Calculated properties

## monoclinic zirconia, interstitial O, charge +1, spin 1/2, about C1 symmetry, nucleus: Zr with 8 O at 2.05 to 2.79 Å, 2.79 Å from the atom with the most spin
HSE06 hybrid DFT results
remark: this charge is never the stable one
⁹¹Zr nuclear quadrupole coupling constant (NQCC): -35.7 MHz
asymmetry parameter η: 0.71
spin density integrated over the atom's Voronoi cell: -0.004 electrons
atomic p spin population ρ_p (PAW sphere): 0.001 electrons
d-orbital spin population in the atom's PAW sphere: -0.005 electrons

## ordered Hf₀.₅Zr₀.₅O₂ in Pc, No. 7, defect pair of a C atom occupying an O lattice site and a vacancy on the O sublattice, polar orthorhombic phase, Hf and Zr in alternate (001) planes, charge +3, spin 1/2, on the O site with 1 Hf and 2 Zr at a mean 2.11 Å and the O site with 2 Hf and 1 Zr at a mean 2.11 Å, about C1 symmetry, nucleus: Zr with 7 O at 2.09 to 2.29 Å, 3.18 Å from the atom with the most spin
PBEsol on HSE06 geometries results
⁹¹Zr nuclear quadrupole coupling constant (NQCC): 23.0 MHz
spin density integrated over the atom's Voronoi cell: 0.013 electrons